## amorphous Si<sub>3</sub>N<sub>4</sub> bearing fluorine and NH in a rearranged geometry, one impact of a neutral 5 eV O atom, incident along the normal, on a line that passes 1.77 Å from H 0.7 Å above the top and 1.30 Å from N at the top, slab at 0 K, depths below the host's highest atom, negative above it
r²SCAN molecular dynamics results
remark: one trajectory, not a mean; a learned potential made the glass
distance from the projectile to the nearest atom at 1.2 fs: 2.83 Å
distance from the projectile to the nearest atom at 9.2 fs: 2.37 Å
distance from the projectile to the nearest atom at 17.2 fs: 2.03 Å
distance from the projectile to the nearest atom at 25.3 fs: 1.70 Å
distance from the projectile to the nearest atom at 33.5 fs: 1.42 Å
distance from the projectile to the nearest atom at 41.9 fs: 1.39 Å

## m-HfO<sub>2</sub>(-111) fluorinated to 18.3 F atoms/nm², one impact of a neutral 50 eV Xe atom, incident along the normal, aimed at a point 0.1 Å from the highest Hf atom, on a line that passes 0.54 Å from F 1.8 Å above the top and 0.10 Å from Hf at the top, slab at 0 K, depths below the host's highest atom, negative above it
r²SCAN molecular dynamics results
remark: one trajectory, not a mean
distance from the projectile to the nearest atom at 55.2 fs: 1.94 Å
distance from the projectile to the nearest atom at 63.6 fs: 2.12 Å
distance from the projectile to the nearest atom at 147.6 fs: 2.63 Å
distance from the projectile to the nearest atom at 189.5 fs: 2.93 Å
distance from the projectile to the nearest atom at 229.2 fs: 3.26 Å
distance from the projectile to the nearest atom at 305.4 fs: 3.97 Å

## Si(100)-(2×1), with one Br on each dimer atom, one impact of a neutral 25 eV Br atom, incident along the normal, on a line that passes 0.93 Å from Br 2.1 Å above the top and 0.70 Å from Si at the top, slab at 0 K, depths below the host's highest atom, negative above it
r²SCAN molecular dynamics results
remark: one trajectory, not a mean
distance from the projectile to the nearest atom at 45.9 fs: 1.99 Å
distance from the projectile to the nearest atom at 58.8 fs: 2.86 Å
distance from the projectile to the nearest atom at 124.1 fs: 2.08 Å
distance from the projectile to the nearest atom at 268.8 fs: 2.80 Å
distance from the projectile to the nearest atom at 367.8 fs: 3.88 Å
distance from the projectile to the nearest atom at 535.8 fs: 4.21 Å

## bare Si0.5Ge0.5(100), with buckled dimers (p(2×2)), one impact of a neutral 50 eV Ar atom, incident at 75° from the normal, on a line that passes 1.37 Å from Ge 1.4 Å below the top and 1.78 Å from Si 0.9 Å below the top, slab at 0 K, depths below the host's highest atom, negative above it
r²SCAN molecular dynamics results
remark: one trajectory, not a mean
distance from the projectile to the nearest atom at 0.8 fs: 3.91 Å
distance from the projectile to the nearest atom at 5 fs: 3.59 Å
distance from the projectile to the nearest atom at 9.2 fs: 3.37 Å
distance from the projectile to the nearest atom at 13.4 fs: 3.27 Å
distance from the projectile to the nearest atom at 17.6 fs: 3.29 Å
distance from the projectile to the nearest atom at 21.8 fs: 3.45 Å

## adsorbate-free Mo(110), one impact of a neutral 25 eV Xe atom, incident along the normal, on a line that passes 0.87 Å from Mo at the top and 0.84 Å from Mo 2.1 Å below the top, slab at 0 K, depths below the host's highest atom, negative above it
r²SCAN molecular dynamics results
remark: one trajectory, not a mean
distance from the projectile to the nearest atom at 1.3 fs: 4.60 Å
distance from the projectile to the nearest atom at 11.6 fs: 3.99 Å
distance from the projectile to the nearest atom at 22.3 fs: 3.36 Å
distance from the projectile to the nearest atom at 33 fs: 2.74 Å
distance from the projectile to the nearest atom at 44 fs: 2.15 Å
distance from the projectile to the nearest atom at 54.6 fs: 1.92 Å

## initially bare TiN(100), after 11.2 exchanges per nm² of N for 2 O, one impact of a neutral 25 eV Ar atom, incident along the normal, aimed at a point 0.1 Å from the highest Ti atom, on a line that passes 0.10 Å from Ti at the top and 1.69 Å from O 0.4 Å above the top, slab at 0 K, depths below the host's highest atom, negative above it
r²SCAN molecular dynamics results
remark: one trajectory, not a mean
distance from the projectile to the nearest atom at 1.2 fs: 4.21 Å
distance from the projectile to the nearest atom at 7.1 fs: 3.62 Å
distance from the projectile to the nearest atom at 13 fs: 2.97 Å
distance from the projectile to the nearest atom at 18.9 fs: 2.32 Å
distance from the projectile to the nearest atom at 26.2 fs: 1.64 Å
distance from the projectile to the nearest atom at 28.8 fs: 1.53 Å

## bare Al<sub>2</sub>O<sub>3</sub>(0001) in the α phase, one impact of a neutral 25 eV Ar atom, incident along the normal, aimed at a point 0.1 Å from the highest Al atom, on a line that passes 0.10 Å from Al at the top and 1.61 Å from O 0.1 Å below the top, slab at 0 K, depths below the host's highest atom, negative above it
r²SCAN molecular dynamics results
remark: one trajectory, not a mean
distance from the projectile to the nearest atom at 1.2 fs: 3.87 Å
distance from the projectile to the nearest atom at 7.1 fs: 3.22 Å
distance from the projectile to the nearest atom at 13 fs: 2.57 Å
distance from the projectile to the nearest atom at 18.9 fs: 1.92 Å
distance from the projectile to the nearest atom at 26.3 fs: 1.47 Å
distance from the projectile to the nearest atom at 65.4 fs: 2.70 Å

## (0001) surface of graphite, one impact of a neutral 80 eV Ar atom, incident along the normal, aimed at a point 0.1 Å from the middle of the widest gap between the top atoms, on a line that passes 1.32 Å from C at the top and 1.36 Å from C at the top, slab at 0 K, depths below the host's highest atom, negative above it
r²SCAN molecular dynamics results
remark: one trajectory, not a mean
distance from the projectile to the nearest atom at 0.7 fs: 3.43 Å
distance from the projectile to the nearest atom at 4 fs: 2.84 Å
distance from the projectile to the nearest atom at 7.3 fs: 2.29 Å
distance from the projectile to the nearest atom at 10.8 fs: 1.84 Å
distance from the projectile to the nearest atom at 13.1 fs: 1.66 Å
distance from the projectile to the nearest atom at 14.9 fs: 1.60 Å

## free monolayer of h-BN, one impact of a neutral 5 eV H atom, incident along the normal, aimed at a point 0.1 Å from the highest B atom, on a line that passes 0.10 Å from B at the top and 1.38 Å from N at the top, slab at 0 K, depths below the host's highest atom, negative above it
r²SCAN molecular dynamics results
remark: one trajectory, not a mean
distance from the projectile to the nearest atom at 0.3 fs: 2.81 Å
distance from the projectile to the nearest atom at 2.3 fs: 2.18 Å
distance from the projectile to the nearest atom at 4.4 fs: 1.55 Å
distance from the projectile to the nearest atom at 7 fs: 0.86 Å
distance from the projectile to the nearest atom at 7.4 fs: 0.83 Å
distance from the projectile to the nearest atom at 10.5 fs: 1.48 Å